DFT results

Calculations on the formation of SiH<sub>3</sub>* and HCl* from SiH<sub>4</sub>* and Cl* on the Si-terminated (011) facet of MnP-type RhSi (b < a < c setting) with rev-vdW-DF2 (remark: not checked against measurements) yield a surface reaction energy ΔE, each adsorbate in its own cell of 0.30 eV. With r2SCAN+rVV10, we obtain for bcc Mo a ΔV/V relative to rev-vdW-DF2, relaxed cells of -0.4 %. With transition-state theory on r2SCAN+rVV10, we obtain for the etch step (*O)2SiF2 + HF(g) + H2O(g) → (*O)SiF3 + *OH + H2O(g) (HF breaking the Si-O back bond, with H2O as the proton's relay) on amorphous SiO<sub>2</sub> with 4.1 × 10¹⁴ F atoms/cm² (reacting Si: initial d(Si-F) = 1.56, 1.58 Å, d(Si-O) = 1.60, 1.61 Å, 1.61 Å bond broken, 1.45 nm² supercell) (remark: this method missed its lab check on barriers; one patch of a glass that a learned potential made; one site of one small amorphous model; the products lie above the transition state; the surface is metastable, as it has a lower form) a log₁₀[k(25 °C)/s⁻¹] for reaction from the adsorbed complex of 4.3, a log₁₀[k(250 °C)/s⁻¹] for reaction from the adsorbed complex of 7.0 and a log₁₀[k(600 °C)/s⁻¹] for reaction from the adsorbed complex of 8.3. With PBEsol, we obtain for Na<sub>i</sub> migration in hexagonal La<sub>2</sub>O<sub>3</sub> (P-3m1, #164) (path: the lowest for long-range travel within one plane, charge +1) (remark: not checked against measurements) a lowest principal value of the migration dipole tensor, P<sub>saddle</sub> − ⟨P<sub>ground</sub>⟩ with the ground state averaged over its orientations (positive when it dilates the lattice) of 3.0 eV, an intermediate principal value of the saddle-point elastic dipole tensor relative to the orientation-averaged ground state (positive = expansive) of 5.6 eV and a highest principal value of the activation elastic dipole tensor (saddle point minus orientation-averaged ground state, positive for expansion) of 16.9 eV. With HSE06 at r2SCAN's lattice, we obtain for a nearest-neighbor C<sub>N</sub>–C<sub>Si</sub> pair in beta-Si<sub>3</sub>N<sub>4</sub> (charge -1, Cs symmetry, local vibrational mode: the only one found about its light atoms, shared by the defect's C and C) (remark: further local modes may be missing) a harmonic vibrational wavenumber of 1512 1/cm. With HSE06 ΔSCF, we obtain for an O atom (bonded to 1 H at 0.97 Å and 3 Al at 1.98 to 2.10 Å; bonded to the added H; 1.7 Å into the amorphous Al2O3 from the interface) at an O vacancy with added 2 H (charge +4; 0.1 Å into the amorphous InGaZn4O7 from the interface) in a stack of a-Al<sub>2</sub>O<sub>3</sub>/a-InGaZn<sub>4</sub>O<sub>7</sub> stack (remark: atoms' shifts narrowly missed their lab check; one small model of the interface; includes a wider rearrangement of the stack; the passivant doesn't stay bonded at the defect; includes this model's interface dipole) an oxygen 1s binding energy minus its average over the interior of the amorphous InGaZn<sub>4</sub>O<sub>7</sub> lacking the defect of 3.39 eV. Calculations on a nearest-neighbor F<sub>O</sub>–V<sub>O</sub> pair in HfZrO<sub>4</sub> (Pc, #7) (polar orthorhombic phase, Hf and Zr in alternate (001) planes, charge 0, spin 1/2, on the O site with 2 Hf and 1 Zr at a mean 2.11 Å and the O site with 2 Hf and 2 Zr at a mean 2.19 Å, about C1 symmetry, nucleus: Zr with 6 O at 2.05 to 2.27 Å, 3.53 Å from the atom with the most spin) with HSE06 (remark: hardly checked against measurements for such a metal; much of the isotropic part may be the PAW potential's error; the isotropic part is numerically unsure by about 3 MHz; the orbital term is left out, and may be large; the isotropic part lacks core polarization) yield a zirconium-91 principal hyperfine coupling (smallest in magnitude) of -10.0 MHz, an A(⁹¹Zr) principal value (middle in magnitude) of -13.5 MHz and a largest-magnitude principal value of the ⁹¹Zr hyperfine tensor of -29.1 MHz. Calculations on an O atom (bonded to 1 In, 1 Ga and 1 Zn; 3.47 Å from the defect) at interstitial H (charge +1; as a hydroxyl; nearest metals In at 2.6 Å, Zn at 2.7 Å, Zn at 2.7 Å, Zn at 2.7 Å and Ga at 3.3 Å) in low-density a-InGaZnO<sub>4</sub> (ρ = 5.24 g/cm³) with LAK on r2SCAN geometries (remark: such values missed their lab check; a learned potential made the glass) yield a NQCC C_Q for ¹⁷O of 3.96 MHz. With rev-vdW-DF2//r2SCAN+rVV10, we obtain for the reaction O-H* + MoCl5 → O-MoCl4* + HCl on amorphous WO<sub>3</sub> slab with a surface OH density of 4.1 per nm², modeling the native oxide on tungsten (1.46 nm² supercell) (remark: not checked against measurements; one patch of a glass that a learned potential made) a reaction energy to the adsorbed products, relative to the separated reactants of -0.12 eV, a net reaction energy with reactants and products at infinite separation of 0.22 eV, a ΔE<sub>rxn</sub> (separated reactants → separated products, surface annealed) of 0.15 eV and a desorption energy E<sub>des</sub> of the gas-phase product of 0.34 eV. Calculations on an extra O atom on the surface of free-standing puckered monolayer SnSe with rev-vdW-DF2 (remark: the same atoms are lower as another defect; depends on the cell's size; not checked against measurements) yield a binding energy of the free neutral atom to the sheet (positive if bound) of 3.75 eV. With transition-state theory on ωB97M(2)//PBE0-D3(BJ), we obtain for the gas-phase reaction ZnH(NHtBu) → ZnH(NH2) + Me2C=CH2 (remark: not checked against measurements) a lg(k∞/s⁻¹) at T = 200 °C of -17.7, a lg(k∞/s⁻¹) at T = 300 °C of -12.2 and a lg(k∞/s⁻¹) at T = 400 °C of -8.4. With ωB97X-D3(BJ), we obtain for gaseous IrH(CO)4⁺ (doublet, cation of: tetracarbonylhydridoiridium) a r(Ir-H) of 1.602 angstrom, a shortest Ir–C bond length (central atom to ligand) of 1.983 angstrom, a center-to-ligand d<sub>max</sub>(Ir–C) of 2.058 angstrom, a smallest C–Ir–C bond angle of 95 degrees, a ∠(C–Ir–C)_max of 161 degrees and a C-Ir-H bond angle (min.) of 84 degrees.